DFT results

Formula	System	Theory	Remark	Result
monoclinic HfO₂	substitutional Pd impurity at the Hf site, μ_tot(q = -1) = 1 μB, μ_tot(q = -2) = 0 μB, q = -2 in a metastable atomic configuration	DFT-r2SCAN	a lower electronic state was found; the host also self-traps holes; such values missed their lab check	PL FWHM (0 K, hole capture, initial charge -2) 0.49 eV
β-N₄Si₃	substitutional P impurity at the N site, on N bonded to 3 Si at 1.73 Å on average, magnetization 1 μB per cell at charge +1 and 0 μB per cell at charge 0, not the lowest-energy form at charge 0	DFT-HSE06	one charge is never the lowest (negative U); such values missed their lab check	spectral width of the emission at T = 0 K (e⁻ capture, initial q = +1) 0.61 eV; PL FWHM (0 K, hole capture, initial charge 0) 0.57 eV
4H-CSi	Ag at an interstitial site, μ_tot(q = 0) = 1 μB, μ_tot(q = -1) = 0 μB, q = 0 in a metastable atomic configuration	DD-r2SCAN	one charge is never the lowest (negative U); such values missed their lab check	spectral width of the emission at T = 0 K (e⁻ capture, initial q = 0) 0.38 eV; PL FWHM (0 K, hole capture, initial charge -1) 0.42 eV
diamond cubic Si	substitutional Au next to substitutional In, total spin moment of 2 μB in the 0 charge state and 1 μB in the -1 charge state	HISS	the spin is unsure; such values missed their lab check	spectral width of the emission at T = 0 K (e⁻ capture, initial q = 0) 0.11 eV; PL FWHM (0 K, hole capture, initial charge -1) 0.11 eV
alpha-quartz O₂Si	substitutional Sb impurity at the Si site, μ_tot(q = 0) = 1 μB, μ_tot(q = -1) = 0 μB, q = 0 in a metastable atomic configuration	DFT-HSE06	such values missed their lab check	spectral width of the emission at T = 0 K (e⁻ capture, initial q = 0) 0.61 eV; PL FWHM (0 K, hole capture, initial charge -1) 0.59 eV